Simulation summary

PBEsol run on Si: the Si(001) surface with 1 C, 1 Si, 1 Sn and 2 H added, structure cb857a finished: energy relative to the initial configuration = -0.39 eV